First-principles data

Formula  Case  Theory  Remark  Result
solid Mn(C7H11)(CO)3 (C7H11 has SMILES C=C(C)[CH-]C(=C)C)  P21/m molecular crystal with 2 formula units in the primitive unit cell  PBE0-D4//rev-vdW-DF2  the same calculation in rev-vdW-DF2 missed its lab check on differences between like compounds; melting and decomposition are ignored; this method overstates metal-organics' vapor pressures, on average over tenfold  log10 of the vapor pressure in Pa (0 °C) 1.8; log10 of the vapor pressure in Pa (25 °C) 3.0; log10 of the vapor pressure in Pa (50 °C) 4.0; log10 of the vapor pressure in Pa (100 °C) 5.5; sublimation temperature at a vapor pressure of 1 Torr 280 K
solid Pt(cod)(Me)Br  molecular crystal, space group P212121, 4 formula units per primitive cell  r²SCAN+rVV10//rev-vdW-DF2  the same calculation in rev-vdW-DF2 missed its lab check on differences between like compounds; melting and decomposition are ignored  log10 of the vapor pressure in Pa (25 °C) -4.6; log10 of the vapor pressure in Pa (125 °C) 0.3; log10 of the vapor pressure in Pa (175 °C) 2.0; log10 of the vapor pressure in Pa (225 °C) 3.3; sublimation temperature at a vapor pressure of 1 Torr 453 K
solid phase of CdBr₂  layered structure, space group R-3m, 1 formula unit per primitive cell  r²SCAN+rVV10//rev-vdW-DF2  the same calculation in rev-vdW-DF2 missed its lab check on differences between like compounds; melting and decomposition are ignored; the volume may be wrong, to judge by measurements  log10 of the vapor pressure in Pa (25 °C) -17.2; log10 of the vapor pressure in Pa (350 °C) -1.2; log10 of the vapor pressure in Pa (400 °C) -0.1; log10 of the vapor pressure in Pa (450 °C) 0.8; sublimation temperature at a vapor pressure of 1 Torr 810 K
solid Hf(C9H19O4Si2)2(OSiMe3)2 (C9H19O4Si2 has SMILES C[Si](C)(C)OC(=O)C=C([O-])O[Si](C)(C)C)  molecular crystal, sp. gr. C2/c, Z(primitive) = 2, assumed isotypic with the Zr analogue  rev-vdW-DF2  this method missed its lab check on differences between like compounds; melting and decomposition are ignored; this method overstates metal-organics' vapor pressures, on average over tenfold; this functional's sublimation energies depend on the pseudopotentials  log10 of the vapor pressure in Pa (25 °C) -6.0; log10 of the vapor pressure in Pa (100 °C) -0.3; log10 of the vapor pressure in Pa (150 °C) 2.4; log10 of the vapor pressure in Pa (200 °C) 4.5; sublimation temperature at a vapor pressure of 1 Torr 418 K
solid Al2(NHtBu)2(NMe2)4  P21/c molecular crystal with 2 formula units in the primitive unit cell  PBE0-D4//rev-vdW-DF2  the same calculation in rev-vdW-DF2 missed its lab check on differences between like compounds; melting and decomposition are ignored; this method overstates metal-organics' vapor pressures, on average over tenfold  log10 of the vapor pressure in Pa (25 °C) -0.6; log10 of the vapor pressure in Pa (125 °C) 4.0; log10 of the vapor pressure in Pa (175 °C) 5.5; log10 of the vapor pressure in Pa (225 °C) 6.7; sublimation temperature at a vapor pressure of 1 Torr 350 K
solid Al2(C7H17N2O)2(Me)4 (C7H17N2O has SMILES CN(C)CC([O-])CN(C)C)  molecular crystal, space group P-1, 1 formula unit per primitive cell, hypothetical packing copied from the In analogue, an ordered model of a disordered crystal  r²SCAN-D4//rev-vdW-DF2  the same calculation in rev-vdW-DF2 missed its lab check on differences between like compounds; melting and decomposition are ignored; this method overstates metal-organics' vapor pressures, on average over tenfold  log10 of the vapor pressure in Pa (25 °C) -0.9; log10 of the vapor pressure in Pa (75 °C) 1.9; log10 of the vapor pressure in Pa (125 °C) 4.0; log10 of the vapor pressure in Pa (175 °C) 5.6; sublimation temperature at a vapor pressure of 1 Torr 353 K
crystalline W(tBuC₅H4)2H₂  molecular crystal, sp. gr. P1̄, Z(primitive) = 2, assumed isotypic with the Mo analogue  r²SCAN+rVV10//rev-vdW-DF2  the same calculation in rev-vdW-DF2 missed its lab check on differences between like compounds; melting and decomposition are ignored  log10 of the vapor pressure in Pa (25 °C) -4.2; log10 of the vapor pressure in Pa (75 °C) -1.1; log10 of the vapor pressure in Pa (125 °C) 1.1; log10 of the vapor pressure in Pa (175 °C) 2.9; sublimation temperature at a vapor pressure of 1 Torr 425 K
solid W(C5H8N2)(CO)5 (C5H8N2 has SMILES Cn1[c-][n+](C)cc1)  molecular crystal, space group Cc, 4 formula units per primitive cell, hypothetical packing copied from the Cr analogue  PBE0-D4//rev-vdW-DF2  the same calculation in rev-vdW-DF2 missed its lab check on differences between like compounds; melting and decomposition are ignored; this method overstates metal-organics' vapor pressures, on average over tenfold  log10 of the vapor pressure in Pa (25 °C) -0.7; log10 of the vapor pressure in Pa (50 °C) 0.8; log10 of the vapor pressure in Pa (100 °C) 3.0; log10 of the vapor pressure in Pa (150 °C) 4.7; sublimation temperature at a vapor pressure of 1 Torr 351 K
solid Pd(C7H5O2)2 (C7H5O2 has SMILES O=c1cccccc1[O-])  P21/c molecular crystal with 4 formula units in the primitive unit cell  rev-vdW-DF2  this method missed its lab check on differences between like compounds; melting and decomposition are ignored; this method overstates metal-organics' vapor pressures, on average over tenfold; this functional's sublimation energies depend on the pseudopotentials  log10 of the vapor pressure in Pa (25 °C) -9.3; log10 of the vapor pressure in Pa (225 °C) 1.0; log10 of the vapor pressure in Pa (275 °C) 2.3; log10 of the vapor pressure in Pa (325 °C) 3.5; sublimation temperature at a vapor pressure of 1 Torr 540 K
solid Os(C17H29)(CO)2H (C17H29 has SMILES CC(C)c1c[c-](C(C)C)c(C(C)C)c1C(C)C)  hypothetical molecular crystal built by substitution in the Ru analogue's structure, C2/c, 4 f.u. in the primitive cell, crystallographic disorder replaced by an ordered arrangement  rev-vdW-DF2  this method missed its lab check on differences between like compounds; melting and decomposition are ignored; this method overstates metal-organics' vapor pressures, on average over tenfold; this functional's sublimation energies depend on the pseudopotentials  log10 of the vapor pressure in Pa (25 °C) -3.3; log10 of the vapor pressure in Pa (75 °C) -0.4; log10 of the vapor pressure in Pa (125 °C) 1.9; log10 of the vapor pressure in Pa (175 °C) 3.6; sublimation temperature at a vapor pressure of 1 Torr 405 K
solid C8H24B2N2 (SMILES CC(C)(C)[NH+]1[BH2-][NH+](C(C)(C)C)[BH2-]1)  molecular crystal, space group Pbca, 4 formula units per primitive cell  PBE0-D4//rev-vdW-DF2  the same calculation in rev-vdW-DF2 missed its lab check on differences between like compounds; melting and decomposition are ignored  log10 of the vapor pressure in Pa (25 °C) 2.1; log10 of the vapor pressure in Pa (50 °C) 3.1; log10 of the vapor pressure in Pa (100 °C) 4.8; log10 of the vapor pressure in Pa (150 °C) 6.0; sublimation temperature at a vapor pressure of 1 Torr 299 K
solid phase of Mn(C₉H₉S)(CO)₃  P21/m molecular crystal with 2 formula units in the primitive unit cell  PBE0-D4//rev-vdW-DF2  the same calculation in rev-vdW-DF2 missed its lab check on differences between like compounds; melting and decomposition are ignored; this method overstates metal-organics' vapor pressures, on average over tenfold  log10 of the vapor pressure in Pa (25 °C) 0.4; log10 of the vapor pressure in Pa (50 °C) 1.6; log10 of the vapor pressure in Pa (100 °C) 3.6; log10 of the vapor pressure in Pa (150 °C) 5.2; sublimation temperature at a vapor pressure of 1 Torr 334 K
solid Pd(C10H5F7NO)2 (C10H5F7NO has SMILES [O-]C(=Cc1ccccn1)C(F)(F)C(F)(F)C(F)(F)F)  molecular crystal, space group P21/c, 2 formula units per primitive cell  r²SCAN+rVV10//rev-vdW-DF2  the same calculation in rev-vdW-DF2 missed its lab check on differences between like compounds; melting and decomposition are ignored; a very soft mode may overstate the entropy and pressure  log10 of the vapor pressure in Pa (25 °C) -13.0; log10 of the vapor pressure in Pa (175 °C) -2.4; log10 of the vapor pressure in Pa (225 °C) -0.3; log10 of the vapor pressure in Pa (275 °C) 1.4; sublimation temperature at a vapor pressure of 1 Torr 572 K
solid Os2(C5H4Me)2(CO)4  molecular crystal, space group P21/c, 2 formula units per primitive cell, hypothetical packing copied from the Ru analogue  PBE0-D4//rev-vdW-DF2  the same calculation in rev-vdW-DF2 missed its lab check on differences between like compounds; melting and decomposition are ignored; this method overstates metal-organics' vapor pressures, on average over tenfold  log10 of the vapor pressure in Pa (25 °C) -6.3; log10 of the vapor pressure in Pa (175 °C) 1.4; log10 of the vapor pressure in Pa (225 °C) 2.9; log10 of the vapor pressure in Pa (275 °C) 4.1; sublimation temperature at a vapor pressure of 1 Torr 472 K
solid phase of HgI₂  layered, space group I41/amd, Z = 8 per primitive cell  r²SCAN+rVV10//rev-vdW-DF2  the same calculation in rev-vdW-DF2 missed its lab check on differences between like compounds; melting and decomposition are ignored  log10 of the vapor pressure in Pa (25 °C) -1.7; log10 of the vapor pressure in Pa (75 °C) 0.4; log10 of the vapor pressure in Pa (125 °C) 2.0; log10 of the vapor pressure in Pa (175 °C) 3.2; sublimation temperature at a vapor pressure of 1 Torr 405 K
solid Ca(C9H10BN6)2 (C9H10BN6 has SMILES c1cnn([BH-](n2cccn2)n2cccn2)c1)  molecular crystal, sp. gr. P21/c, Z(primitive) = 4, assumed isotypic with the Sr analogue  rev-vdW-DF2  this method missed its lab check on differences between like compounds; melting and decomposition are ignored; this method overstates metal-organics' vapor pressures, on average over tenfold; this functional's sublimation energies depend on the pseudopotentials  log10 of the vapor pressure in Pa (25 °C) -6.9; log10 of the vapor pressure in Pa (125 °C) -0.3; log10 of the vapor pressure in Pa (175 °C) 1.9; log10 of the vapor pressure in Pa (225 °C) 3.6; sublimation temperature at a vapor pressure of 1 Torr 455 K
solid Cr(C6H6FN)(CO)3 (C6H6FN has SMILES Nc1ccc(F)cc1)  crystal of discrete molecules packed in Pnma, primitive cell of 4 f.u.  PBE0-D4//rev-vdW-DF2  the same calculation in rev-vdW-DF2 missed its lab check on differences between like compounds; melting and decomposition are ignored; this method overstates metal-organics' vapor pressures, on average over tenfold; a very soft mode may overstate the entropy and pressure  log10 of the vapor pressure in Pa (25 °C) -3.0; log10 of the vapor pressure in Pa (100 °C) 1.0; log10 of the vapor pressure in Pa (150 °C) 2.8; log10 of the vapor pressure in Pa (200 °C) 4.3; sublimation temperature at a vapor pressure of 1 Torr 402 K
solid Hf2(thd)2(OiPr)6  molecular crystal, space group P-1, 1 formula unit per primitive cell, an ordered model of a disordered crystal  r²SCAN-D4//rev-vdW-DF2  the same calculation in rev-vdW-DF2 missed its lab check on differences between like compounds; melting and decomposition are ignored; this method overstates metal-organics' vapor pressures, on average over tenfold; a very soft mode may overstate the entropy and pressure  log10 of the vapor pressure in Pa (25 °C) -7.6; log10 of the vapor pressure in Pa (200 °C) 3.1; log10 of the vapor pressure in Pa (250 °C) 4.8; log10 of the vapor pressure in Pa (300 °C) 6.2; sublimation temperature at a vapor pressure of 1 Torr 450 K
solid Zn2(C17H32N3)2(Et)2 (C17H32N3 has SMILES CCN(CC)C(=NC1CCCCC1)[N-]C1CCCCC1)  molecular crystal, space group P-1  r²SCAN+rVV10//rev-vdW-DF2  the same calculation in rev-vdW-DF2 missed its lab check on differences between like compounds; melting and decomposition are ignored; a very soft mode may overstate the entropy and pressure  log10 of the vapor pressure in Pa (25 °C) -9.4; log10 of the vapor pressure in Pa (125 °C) -1.8; log10 of the vapor pressure in Pa (175 °C) 0.7; log10 of the vapor pressure in Pa (225 °C) 2.7; sublimation temperature at a vapor pressure of 1 Torr 482 K
solid Pd(C8H5F3NO)2 (C8H5F3NO has SMILES [O-]C(=Cc1ccccn1)C(F)(F)F)  P1̄ molecular crystal with 2 formula units in the primitive unit cell  r²SCAN+rVV10//rev-vdW-DF2  the same calculation in rev-vdW-DF2 missed its lab check on differences between like compounds; melting and decomposition are ignored; a very soft mode may overstate the entropy and pressure  log10 of the vapor pressure in Pa (25 °C) -10.2; log10 of the vapor pressure in Pa (150 °C) -1.8; log10 of the vapor pressure in Pa (200 °C) 0.3; log10 of the vapor pressure in Pa (250 °C) 1.9; sublimation temperature at a vapor pressure of 1 Torr 530 K
solid Si3O2Cl8 (SMILES Cl[Si](Cl)(Cl)O[Si](Cl)(Cl)O[Si](Cl)(Cl)Cl)  molecular crystal, space group Pnma, 4 formula units per primitive cell  rev-vdW-DF2  this method missed its lab check on differences between like compounds; melting and decomposition are ignored; this functional's sublimation energies depend on the pseudopotentials  log10 of the vapor pressure in Pa (0 °C) -0.8
solid Au(C12H27P)(C6H9) (C12H27P has SMILES CC(C)(C)P(C(C)(C)C)C(C)(C)C, C6H9 has SMILES [C-]#CC(C)(C)C)  molecular crystal (Pna21, 4 f.u. per primitive cell)  PBE0-D4//rev-vdW-DF2  the same calculation in rev-vdW-DF2 missed its lab check on differences between like compounds; melting and decomposition are ignored; this method overstates metal-organics' vapor pressures, on average over tenfold; a very soft mode may overstate the entropy and pressure  log10 of the vapor pressure in Pa (25 °C) -4.1; log10 of the vapor pressure in Pa (150 °C) 2.3; log10 of the vapor pressure in Pa (200 °C) 3.9; log10 of the vapor pressure in Pa (250 °C) 5.2; sublimation temperature at a vapor pressure of 1 Torr 417 K
solid Cr(C6H5F)(CO)3 (C6H5F has SMILES Fc1ccccc1)  P21/c molecular crystal with 4 formula units in the primitive unit cell  r²SCAN+rVV10//rev-vdW-DF2  the same calculation in rev-vdW-DF2 missed its lab check on differences between like compounds; melting and decomposition are ignored  log10 of the vapor pressure in Pa (25 °C) -2.0; log10 of the vapor pressure in Pa (75 °C) 0.6; log10 of the vapor pressure in Pa (125 °C) 2.5; sublimation temperature at a vapor pressure of 1 Torr 388 K